Within DFT-LDA, InGaBAl₃N₆ (Cm, no. 8) (remark: doubtful: it includes the strain energy of another functional's geometry) is found to have a heat of formation of -1.0 eV/atom.